Computed values

r²SCAN with HSE06 band edges gives Si on Al's site in luzonite Ga3AlAs4 (space group P-43m) (in the growth that favours it most) a defect formation energy ΔHD,q (q = +1, EF = EV) of -0.49 eV, a defect formation energy ΔHD,q (q = 0, EF = EV) of 1.16 eV and a defect formation energy ΔHD,q (q = -1, EF = EV) of 3.43 eV.
DFT-r2SCAN predicts that a dilute solid solution of silicon in Ru7IrO16 (space group Immm) (remark: it replaces Ru) has a dissolution energy at saturation of 1.28 eV and a misfit volume ΔV of -7.9 Å³ per solute atom.
r²SCAN with HSE06 band edges gives Li replacing Hg (Li_Hg) in defect chalcopyrite HgAl2Se4 (space group I-4) (growth conditions giving the lowest defect formation energy) (remark: further charges may be stable) a defect formation energy at mid-gap of 0.34 eV.
HSE06 on a learned potential's paths predicts that Ag diffusing interstitially in AgBiW2O8 (space group C2/m) (ion charge: 1, path: the easiest) has a migration energy of 1.62 eV.
DD-RSH-CAM gives Zr replacing La (Zr_La) in KLaS2 (space group R-3m) (remark: further charges may be stable) a transition level ε(+1/0) measured from the VBM of 3.51 eV and a transition level ε(+1/0) measured down from the CBM of 0.71 eV.
DFT-HSE06 predicts that the (10-10) surface of BaSn3O4 (space group P-62c) (ending in Sn over 2 O, from the bulk band edges) has a VBM depth below vacuum of 5.35 eV.
r²SCAN+rVV10 gives the (101) surface plane of Al2TeSe4 (space group I4/m) (terminated by Se over Al, Se and Te) a mean tensile surface stress (τ11 + τ22)/2 of -0.3 N/m.
r²SCAN+rVV10 with HSE06 band edges gives Ni on In's site in In2AsP (space group I-42d) an unpaired electron number in the q = 0 state of 3 and an unpaired electron number in the q = -1 state of 2.
DFT-r2SCAN predicts that the (110) surface plane of Dy3InN (space group Pm-3m) (terminated by 2 Dy over DyInN and, on the other side, terminated by DyInN over 2 Dy) has an averaged surface energy E_surf of 1.63 J/m2 and a mean tensile surface stress τ (in-plane average) of 1.2 N/m.
DFT-HSE06 predicts that the S–vacancy pair moving on the O sublattice in GeO2 (space group P3_121) (α-quartz, neutral charge state) (remark: The program warned of excitonic_instability at the lowest form or on the highest hop, so an electronic state may not be the lowest; At the highest saddle the closed shell isn't the lowest electronic state) has a barrier to migration in the [0 0 1] direction of 3.73 eV.
r²SCAN with HSE06 band edges predicts that V on W's site in WN2 (space group Fd-3m) has a transition level ε(0/−1) measured from the VBM of 0.57 eV and a transition level ε(0/−1) measured down from the CBM of 0.80 eV.
r²SCAN+rVV10 with HSE06 band edges predicts that Li replacing Mg (Li_Mg) in zinc blende MgSe (remark: further charges may be stable) has an unpaired electron number in the q = 0 state of 1 and an unpaired electron number in the q = -1 state of 0.00.
DFT-r2SCAN gives the (210) surface of ZnGeN2 (space group P21/c) (ending in N over GeN (out of ZnGeN2), Zn (out of ZnGe), Ge (out of ZnGe), ZnN (out of ZnGeN2) and N, from the bulk band edges) an electron affinity of 4.88 eV.
DFT-HSE06 predicts that Ti on Si's site in 2H-SiC (space group P63mc) has a transition level ε(0/−1) measured from the VBM of 2.86 eV and a transition level ε(0/−1) measured down from the CBM of 0.30 eV. In experiments on SiC (4H, P63mc), the defect level below the conduction band is 0.16 eV (single crystal, for Ti, ionized acceptor, cubic site) and the defect level below the conduction band is 0.12 eV (for Ti, acceptor, hexagonal site).
r²SCAN+rVV10 with HSE06 band edges predicts that In replacing Cd (In_Cd) in ordered Mg0.25Cd0.75Te (space group Amm2) (Wyckoff site 2a, (x, y, z) = (0, 0, 0.5), atomic chemical potentials minimizing the defect formation energy) (remark: further charges may be stable) has a defect formation energy at mid-gap of 0.05 eV.
DFT-r2SCAN gives the (10-10) surface plane of KNbS2 (space group P6_3/mmc) (terminated by half a plane of KNb over S) a mean tensile surface stress (τ11 + τ22)/2 of 0.4 N/m.
r²SCAN+rVV10 with HSE06 band edges gives a Te interstitial (Te_i) in rhombohedral Bi2Te3 a ZPL (e⁻ capture at q = +1) of 0.62 eV, a Franck-Condon shift dFC for capture of an electron by a center of charge +1 of 0.27 eV, an average phonon energy for electron capture in charge state +1 of 10 meV, a lower limit of the Huang-Rhys parameter for electron capture at q = +1 of 27.8, a classical energy barrier to non-radiative electron capture by the defect in charge state +1 of 0.12 eV and a PL peak position for radiative electron capture by the +1 charge state of 0.36 eV.
DFT-HSE06 gives the (001) surface plane of Ba2V2O7 (space group P-1) (terminated by O over O and BaO2, from the bulk band edges) an electron affinity of 1.77 eV.
r²SCAN+U predicts that the (0001) surface of NiF3 (space group R-3) (ending in half a plane of Ni over 3 F) (remark: The electron affinity lies outside the usual range, so it may be wrong) has a filled surface-state level above Ev of 0.64 eV and a mean tensile surface stress (τ11 + τ22)/2 of -1.5 N/m.
DFT-r2SCAN predicts that the (010) surface plane of Y11Ni4In9 (space group Cmmm) (terminated by 2 In over 2 Y) has an out-of-plane displacement of outer indium atoms (positive away from the slab centre) of -0.08 angstrom.
r²SCAN+rVV10 gives a neutral Te vacancy in BiSb3Te6 (space group R-3m) (site 18h at 0.16 0.84 0.12, Te-rich) a ΔEf without atomic relaxation of 1.79 eV and a total magnetic moment change ΔM of 0.0 μB.
DFT-r2SCAN predicts that the (301) surface plane of Al8Si (space group I4/mmm) (terminated by Al8Si over Al8Si) has a surface formation energy of 0.89 J/m2.
r²SCAN+rVV10 with HSE06 band edges predicts that Li on Zn's site in MgZnTe2 (space group P-4m2) (remark: further charges may be stable) has a transition level ε(0/−1) measured from the VBM of 0.26 eV and a transition level ε(0/−1) measured down from the CBM of 2.29 eV.
DFT-HSE06 gives a Mg-on-Ge antisite (Mg_Ge) in Mg2Ge3O8 (space group C2/m) (2a site at (0, 0, 0)) (remark: further charges may be stable) a transition level ε(−1/−2) measured from the VBM of 1.45 eV and a transition level ε(−1/−2) measured down from the CBM of 3.87 eV.
PBE0 predicts that a defect pair of C replacing N and O replacing N (C_N–O_N) in cubic BN has a complex binding energy (positive = bound) for C_N (q = 0) + O_N (q = +1) ⇌ (C_N–O_N) (q = +1) of 0.14 eV and a complex binding energy (positive = bound) for C_N (q = -1) + O_N (q = +1) ⇌ (C_N–O_N) (q = 0) of 0.85 eV.
r²SCAN+rVV10 with HSE06 band edges predicts that Rb vacancy in Rb5LiO2Te (space group P4/mmm) (site 1a at 0 0 0) (remark: further charges may be stable) has a transition level ε(0/−1) measured from the VBM of 0.63 eV and a transition level ε(0/−1) measured down from the CBM of 1.32 eV.
DFT-r2SCAN predicts that the (021) surface plane of Rh6GaAl5 (space group Cmmm) (terminated by Ga over Rh) has a work function φ of 4.58 eV.
DFT-HSE06 gives Zr replacing Y (Zr_Y) in cubic Y2O3 (space group Ia-3) (8a site at (0, 0, 0)) (remark: further charges may be stable) a ZPL energy for hole capture by the 0 charge state of 5.04 eV, a relaxation energy for hole capture in charge state 0 of 1.17 eV, a mean phonon energy of the q → q + 1 hole-capture transition with q = 0 of 57 meV, a lower-bound Huang-Rhys factor for capture of a hole by the defect with charge 0 of 20.4, a classical energy barrier for hole capture by multiphonon emission at charge 0 of 3.22 eV and a vertical emission energy for radiative hole capture by the 0 state of 3.88 eV.
DFT-HSE06 gives a Se-on-S antisite (Se_S) in ordered Sb2Se0.75S2.25 (space group P-1) (lattice site 2i, frac. coords [0.06, 0.06, 0.38]) a transition level ε(+2/0) measured from the VBM of 0.16 eV, a transition level ε(+2/0) measured down from the CBM of 1.52 eV, a transition level ε(0/−2) measured from the VBM of 1.52 eV and a transition level ε(0/−2) measured down from the CBM of 0.16 eV.
r²SCAN+rVV10 gives the (001) surface plane of Ba2Bi3 (space group Immm) (terminated by Ba over 3 Bi) a mean tensile surface stress (τ11 + τ22)/2 of 0.2 N/m.
PBE0 predicts that Ta on Hf's site next to a vacancy of Hf in HfZrO4 (space group Pc) (an ordered alloy) (remark: v_Hf can rearrange into a lower defect) has a complex binding energy (positive = bound) for Ta_Hf (q = +1) + Va_Hf (q = -2) ⇌ (Ta_Hf–Va_Hf) (q = -1) of 0.56 eV and a complex binding energy (positive = bound) for Ta_Hf (q = +1) + Va_Hf (q = -4) ⇌ (Ta_Hf–Va_Hf) (q = -3) of 0.83 eV.
DFT-HSE06 gives a statistically disordered mixed crystal of MgxZn1−xTe (x = 0.378) (space group F-43m) a theoretical energy band gap of 2.58 eV.